Crystal & Space group & System & Functional & Remark & Result \\
\hline
CuAl2 & I4/mcm, no. 140 & unsupported (100) film with a thickness of 1.7 nm, made, 17 atomic layers, symmetric Al termination, as-cut d12 = 1.09 Å to the subsurface Al layer & r2SCAN & this method missed its lab check on elements' work functions & electron work function 4.47 eV \\
amorphous SiO2 with 4.1 OH/nm² & - & band of the bend of OH bonded to Si (mixed with the Si-O stretch of OH bonded to Si; motion of the slab's own bonds; the lower in wavenumber of 2 such; one mode per cell) at the reacting site before the step O-H* + Si2Cl6 → O-Si(SiCl3)Cl2* + HCl (SiCl3 = trichlorosilyl), 1.5 nm² surface cell & r²SCAN+rVV10 & one small patch, and a learned potential made the glass; less sure, as it couples to atoms that were held & fraction of the band's vibrational character from the assigned motion 62 % \\
wurtzite GaN & P63mc & F on N's site next to P on N's site, charge +2, atom: P with 4 Ga at 2.18 to 2.23 Å, part of the defect & r²SCAN ΔSCF & such values missed their lab check, which had only other elements & P 2p core-level binding energy shift relative to substitutional P on the Ga site in charge state +2 -5.15 eV; P 2p BE shift due to initial-state effects, relative to the P-on-Ga defect at q = +2 -4.69 eV; final-state component of the P 2p CLS (vs. P_Ga with q = +2) -0.46 eV \\
clean, distorted cubic TaN(100) surface & - & C atom (in C2H3O; bonded to 3 H and C) of reacted acetic acid (split into C2H3O (on Ta) and OH (on Ta)), surface concentration Γ = 0.65 nm⁻² & RPBE ΔSCF on r²SCAN+rVV10 geometries & its lab check passed, but had no case like this; the thin slab distorts; the surface is metastable, as it has a lower form; the slab is probably too thin, so it may be 0.4 eV off; other products may be lower & C 1s core-level binding energy relative to EF (calibrated against one experimental peak) 285.00 eV \\
a-InGaZnO (In:Ga:Zn = 5:1:3) & - & O atom (bonded to 3 In and 1 Zn at 1.92 to 2.48 Å), quenched, defect-free, sample ID 2 & HSE06 on r²SCAN geometries & such values missed their lab check; a learned potential made the glass & ¹⁷O quadrupole coupling C_Q (eQV_zz/h) 2.95 MHz \\
reaction Rh(acac)(cod)* → Rh(cyclo[CH2CH2CHCHCH2CHCHCH])(acac)* + H* on Rh(111) precovered with 5.1 H per nm² & - & 1.57 nm² cell, acac: acetylacetonate, cod: 1,5-cyclooctadiene & optB88-vdW//rev-vdW-DF2 & the same calculation in rev-vdW-DF2 missed its lab check on clean surfaces' barriers; it binds differently on the clean surface & change in transition-state energy from the clean surface, with both energies relative to the gas 0.20 eV \\
Ni5Al3 & Cmmm, no. 65 & complex of one Al atom on an Ni site and one Ni vacancy, in the setting with a < b & r²SCAN + transition-state theory with r²SCAN vibrations & this method missed its lab check on diffusion in compounds; a lower path may exist & log10 of the defect diffusion coefficient along the a axis in cm²/s at 300 °C -22.2 \\
Cl_O in amorphous Ga-Zn oxide (Ga:Zn = 1:1) & - & charge +1, as a chloride ion, with Cl bonded to Zn at 2.46 Å, Ga at 2.54 Å, Zn at 2.58 Å, Zn at 2.81 Å & r2SCAN & a learned potential made the glass & highest local vibrational mode frequency of the defect (harmonic, frozen host) 226 cm^-1; net atomic charge of that Cl from Bader analysis -0.65 e \\